{"formula": "(001) KICl2 surface", "sg": "C2/c", "case": "film thickness 13.0 Å", "xc": "DFT (PBEsol)", "IP [eV]": 6.34}
{"formula": "Ti4TaNbP2", "sg": "Amm2", "xc": "DFT (PBEsol)", "bulk modulus B [GPa]": 182}
{"formula": "(110) Ti2NbSn surface", "sg": "Ama2", "case": "film thickness 10.7 Å", "xc": "PET-OMat-S (machine-learned potential)", "E_surf [J/m^2]": 1.61}
{"formula": "(11-20) Cd5S3Te2 surface", "sg": "R3m", "case": "film thickness 8.6 Å", "xc": "DFT-LDA", "remark": "doubtful: it includes the strain energy of another functional's geometry", "E_surf [J/m^2]": 0.34}
{"formula": "(100) CrP surface", "sg": "I4_1md", "case": "film thickness 10.5 Å", "xc": "WC", "magnetization M [Bohr magnetons per atom]": 0.36}
{"formula": "(001) RbCuTe3 surface", "sg": "C2/c", "case": "film thickness 11.5 Å", "xc": "PET-OMAD-S (machine-learned potential)", "E_surf [J/m^2]": 0.22}
{"formula": "(10-10) Mg2MnPd3 surface", "sg": "P-3m1", "case": "film thickness 7.6 Å", "xc": "r2SCAN meta-GGA", "remark": "not the ground state; doubtful: the result may have an error that comes from the set-up or the analysis", "maximum atom-resolved spin moment [μ_B]": 4.424}
{"formula": "CaCr2B6", "sg": "Immm", "case": "neutral calcium-on-chromium antisite (Ca_Cr), 27-atom host supercell, chemical potentials taken from the elemental phases", "xc": "r2SCAN meta-GGA", "defect formation energy [eV]": 5.39}
{"formula": "K2MnHgCl6", "sg": "P-1", "case": "(110) surface, 10.8 Å film", "xc": "GAM", "remark": "not the ground state", "maximum atom-resolved spin moment [μ_B]": 4.529}
{"formula": "(11-20) BaTiF6 surface", "sg": "R-3m", "case": "film thickness 7.4 Å", "xc": "vdW-DF-cx", "electron affinity (EA) [eV]": 4.06}
{"formula": "At", "sg": "Cmce", "case": "sheet, 3 layers", "xc": "HSE06+D3", "calculated bandgap [eV]": 1.39}
{"formula": "RbKNaLiTe2", "sg": "Pmm2", "xc": "DFT (PBEsol)", "electron band mass [m₀]": 0.22}